scalar-relativistic r2SCAN run on Be–Te pair (neutral atoms, isolated), different orbitals for different spins, lowest state found finished: ⟨S²⟩(R = 0.125 Å) = 2.00, ⟨S²⟩(R = 0.15 Å) = 0.00, ⟨S²⟩(R = 0.2 Å) = 0.00, ⟨S²⟩(R = 0.25 Å) = 0.00, ⟨S²⟩(R = 0.3 Å) = 0.00, ⟨S²⟩(R = 0.35 Å) = 0.00
scalar-relativistic r2SCAN run on Na–Xe pair (neutral atoms, isolated), different orbitals for different spins, lowest state found finished: ⟨S²⟩(R = 2 Å) = 0.75, ⟨S²⟩(R = 2.2 Å) = 0.75, ⟨S²⟩(R = 2.4 Å) = 0.75, ⟨S²⟩(R = 2.6 Å) = 0.75, ⟨S²⟩(R = 2.8 Å) = 0.75, ⟨S²⟩(R = 3 Å) = 0.75